r²SCAN gives K4Cu2Te2S (I-42m) an average volume per atom of 31 A^3/atom.